Computed values

PBE0-D3(BJ)//ωB97X-D3(BJ) run on gas-phase electron-impact dissociative ionization of Ru(CO)4·py to neutral Ru(CO)4 + pyridine⁺, with 2 electrons outgoing, py: pyridine (remark: not checked against measurements) finished: reaction threshold energy from thermochemistry at 0 K = 10.00 eV
r²SCAN + Kubo-Greenwood on PBEsol geometries run on CuAl2 in I4/mcm, random distribution of Ga on the Al sublattice, concentration 9% on the aluminum sublattice, 6.2 per 100 sites overall, frozen ions, orientationally averaged (remark: the extrapolation to zero broadening is over 20% unsure; may be somewhat high, as the method gives the perfect crystal a resistivity too) finished: residual electrical resistivity = 2.6 μΩ cm, concentration-normalised residual resistivity of the defects = 0.42 μΩ cm per % of sites
DFT (PBEsol) run on bare (0001) surface of β-Si3N4, band of the Si-N stretch of N bonded to two C and Si (mixed with the symmetric N-C stretch of CH3 bonded to N; one mode per cell) at the reacting site after the step SiMe3(NMe2) → SiMe3* + NMe2*, slab model with a cell area of 1.5 nm² (remark: such values missed their lab check in r2SCAN+rVV10; the product may have lower forms) finished: harmonic frequency ω = 703 1/cm
r²SCAN+rVV10 run on isolated slab with 6 metal-atom layers built from bulk P21/c Hf0.5Zr0.5O2 in the (001) orientation, planes alternating Hf and Zr, 2×1 in-plane supercell, unpassivated, 2 Ga substituting Hf plus 1 O vacancy per 53 Å² surface cell, dopants in the top cation layer at the lower-vacuum-level face of the undoped film (remark: not checked against measurements) finished: mean doping-induced bond-vector change in cation layer 1 from the face with the higher pre-doping vacuum level = 0.01 Å, mean doping-induced bond-vector change in cation layer 2 from the face with the higher pre-doping vacuum level = 0.02 Å, mean doping-induced bond-vector change in cation layer 3 from the face with the higher pre-doping vacuum level = 0.03 Å, mean doping-induced bond-vector change in cation layer 4 from the face with the higher pre-doping vacuum level = 0.08 Å, mean doping-induced bond-vector change in cation layer 5 from the face with the higher pre-doping vacuum level = 0.28 Å, mean doping-induced bond-vector change in cation layer 6 from the face with the higher pre-doping vacuum level = 0.64 Å
DFT (r2SCAN) run on substitutional Si on the Ga site near the interface of SiO2 on the polar faces of GaN, 3.3 Å into GaN from interface 1, Ga-polarity (0001) face of GaN touching SiO2, 4 bonds to N (remark: one site in one model; the same calculation in HSE06 missed its lab check) finished: disproportionation energy U_eff for 2 D^q → D^(q+1) + D^(q−1), q = 0 = 0.74 eV
DFT (r2SCAN) run on ordered AlSb0.125As0.875 in F-43m, Zn(i), ordered alloy (remark: a lower state may be missing) finished: number of unpaired spins in charge state +2 = 0.0, number of unpaired spins in charge state +1 = 1, number of unpaired spins in charge state 0 = 0.0
LAK on r²SCAN geometries run on amorphous Ga-Zn mixed oxide with a molar Ga-to-Zn ratio of 1:1, O atom (bonded to 1 Ga and 3 Zn; 3.33 Å from the defect) at interstitial H (charge +1; as a hydroxyl; nearest metals Zn at 2.4 Å, Zn at 2.5 Å, Zn at 2.5 Å, Ga at 3.0 Å and Zn at 3.0 Å) (remark: such values missed their lab check; a learned potential made the glass) finished: ¹⁷O quadrupolar coupling constant C_Q = 3.15 MHz
DFT (r2SCAN) run on Ru solute at the CSL-matched Cu(111)‖W(110) interface, areal solute density 1/1.11 nm⁻², commensurate 10:8 surface cells, θ = 5.3°, ε(W) = -0.3%, -2.3% (remark: this method missed its lab check; an idealized interface, with no sites tried inside the W; the conductor would break within itself first) finished: Rice-Wang change in work of separation per solute atom, solute on the W fracture surface (negative if embrittling) = 0.02 eV, change in ideal work of separation per area, solute remaining on the W surface = 0.00 J m⁻²
ωB97M-V//ωB97X-D3(BJ) run on the gas-phase protolysis ReCl5 + H2O2 → Re(OOH)Cl4 + HCl finished: transmission coefficient κ (Eckart tunneling, highest TS, 100 °C) = 1.8, transmission coefficient κ (Eckart tunneling, highest TS, 200 °C) = 1.4, transmission coefficient κ (Eckart tunneling, highest TS, 300 °C) = 1.3, transmission coefficient κ (Eckart tunneling, highest TS, 400 °C) = 1.2
HISS run on zinc-blende GaP in F-43m, Pd on Ga's site, net spin 3 μB at charge 0 and 2 μB at charge -1 (remark: the spin is unsure; such values missed their lab check) finished: vertical PL energy, conduction band electron captured by the defect at q = 0 = 1.43 eV, E_abs for electron photoemission to the conduction band from q = -1 (vertical) = 1.85 eV, vertical luminescence energy for valence-band hole capture, initial defect charge -1 = 0.70 eV, E_opt (vertical), hole photoionization to the valence band from charge 0 = 1.11 eV
LAK ΔSCF on r²SCAN geometries run on amorphous Ga-Zn mixed oxide with a molar Ga-to-Zn ratio of 5:1, O atom (neighbours Ga at 1.85 Å (which has 4 O), Ga at 2.02 Å (4 O), Ga at 2.06 Å (5 O), Ga at 2.13 Å (6 O)), quenched sample no. 8, free of defects (remark: not checked against measurements; a learned potential made the glass) finished: O 1s core-level binding energy shift relative to the O average in the defect-free film = 0.44 eV
r²SCAN+rVV10 run on amorphous SiC:H dielectric whose H atomic fraction is 42% (represented by Si40C44H60), reaction Si-CH3 + CH3OH → Si-OCH3 + CH4 of one molecule with one Si-CH3 bond, bond length 1.87 Å, one bond selected for a low transition-state energy, attacked Si (CN: 1 H, 3 C), leaving C (CN: 3 H, 1 Si) at 107°, 112° and 114° to the Si–C bond (remark: this method missed its lab check on reaction energies; the glass is a bond-switching model) finished: ΔEr (free gas + empty glass → reacted glass + free gaseous byproduct, < 0 if favorable) = -1.21 eV
r²SCAN+rVV10//rev-vdW-DF2 run on reaction Ni(acac)2* → Ni(acac)* + acac* on Ni/Si-terminated NiSi(010) (axes b < a < c), acac: acetylacetonate (remark: this method puts whole depositions too far uphill) finished: reaction energy with each species adsorbed separately = -1.78 eV
RPBE//r²SCAN+rVV10 run on MgCl2(10-14) surface, reaction Mg(SCH3)* + Cl* + CH3SH(g) → Mg(SCH3)2* + HCl(g) at a top Mg atom (originally bonded to 5 Cl), in-plane supercell area: 1.56 nm2 (remark: not checked against measurements) finished: reaction energy for uptake of the ligand = 0.98 eV
rev-vdW-DF2 with HSE06 band edges run on ordered AlSb0.5As0.5 in P-4m2, Ir(Al), ordered alloy, chemical potentials referenced to the elemental phases (remark: not checked against measurements) finished: formation energy for EF in the middle of the band gap = 2.26 eV, preferred defect charge q with the electron chemical potential at mid-gap = 0.00 e
LAK on r²SCAN geometries run on amorphous 2:3:1 indium-gallium-zinc oxide, O atom (bonded to 2 In and 1 Ga at 1.84 to 2.15 Å), quenched sample no. 7, free of defects (remark: such values missed their lab check; a learned potential made the glass) finished: ¹⁷O quadrupolar coupling constant C_Q = 4.66 MHz
harmonic transition-state theory on RPBE//rev-vdW-DF2 run on reaction Rh(CH2CHCHCH2)(Cp)* → Rh(cyclo[CCHCHCHCH])(CH2CHCHCH2)* + H* on Rh(100) (remark: it probably has a faster way to split) finished: log10 of the reactive sticking probability at 300 °C = 0.0
hybrid DFT (HSE06) run on H_i defect in amorphous In-Sb oxide, cation ratio In:Sb = 5:1 (remark: a learned potential made the glass; not checked against measurements; some of its traps are shallow in r2SCAN, and may ionise in a larger cell) finished: standard deviation across sites of the energy of a hydroxyl next to two trapped electrons relative to the hydride in charge state -1 = 0.32 eV
r²SCAN+rVV10 run on borosilicate glass (Si30B8O72 model, Si:B = 15:4), reaction B-O + HCl → B-Cl + H-O of one molecule with one B-O bond, one typical scissile bond of 1.37 Å, first coordination shell of the attacked B: 3 O, of the leaving O: 1 B and 1 Si subtending 131° (remark: barely checked against measurements; the glass is a bond-switching model; probably about 0.2 eV too low, to judge by coupled cluster on molecules; the highest of 2 saddles) finished: energy of the activated complex relative to the free gas and the bare glass = 0.81 eV, reaction barrier measured from the molecule's most stable state beside the bond = 1.02 eV
r²SCAN+rVV10 run on glassy Si4O5N2, reaction Si-O + HBr → Si-Br + H-O of one molecule with one Si-O bond, transition state for one representative 1.64 Å bond, attacked Si coordinated to 3 O and 1 N, leaving O coordinated to 2 Si at 117° to that bond (remark: a learned potential made the glass) finished: Si···O separation of the attacked centre and the leaving atom = 1.81 Å, Si–Br distance (attacked atom to the molecule's Br) = 2.84 Å, distance of the transferred hydrogen atom from the molecule's bromine atom = 1.78 Å, d(O_leaving–H_transferred) = 1.07 Å
HSE06 on r²SCAN+rVV10 geometries run on monoclinic (P21/c) HfO2 with Sc on 12.5% of the cation sites and W on 6.25% of the cation sites, stress-free, one quasi-random Hf26Sc4W2O64 cell (remark: not checked against measurements) finished: ΔE_HOMO relative to the polar Pca2_1 phase, aligned at the anions = 0.05 eV, conduction-band offset relative to the polar Pca21 phase (anion-aligned) = 0.10 eV
DFT (r2SCAN) run on rhenium at the Σ3 (111)[1-10] symmetric tilt grain boundary in fcc copper, 1 solute atom per 0.66 nm² (remark: only its sign was checked against measurements) finished: Rice-Wang strengthening energy per solute atom (positive = strengthening, negative = embrittling), solute in its most stable site on either fracture surface = 0.09 eV, change in the Griffith work of interfacial separation due to the solute (most stable site on either fracture surface) = 0.02 J m⁻²
r²SCAN+rVV10 run on one adsorbed Sb atom on an Mg(0001) substrate finished: adatom–Mg bond length (shortest) at the most stable site = 2.75 Å, vertical adatom height in the most favourable adsorption site, referenced to the clean surface's outermost atom = 1.90 Å, absolute Hirshfeld spin moment of the adatom at its most stable site = 0.00 μB
TASK on r²SCAN geometries run on Si (Fd-3m) with Mg on 3.12% of the Si sites (1.5×10²¹ cm⁻³), periodic array of neutral dopants, at the undoped r2SCAN lattice, no spin-orbit coupling (remark: not checked against measurements; its carriers are neither clearly free nor bound; the valence band edge is ill-defined) finished: calculated centre of gravity of the impurity band in the band gap above the top of the valence band = 0.15 eV, calculated in-gap impurity band minimum (energy above the VBM) = -0.16 eV, calculated E_top − E_VBM for the impurity band in the gap = 0.53 eV, degree of filling of the impurity band in the forbidden gap = 38 %, Mg character of the in-gap impurity band = 5 %, contribution of the atoms neighboring Mg to the in-gap impurity band = 36 %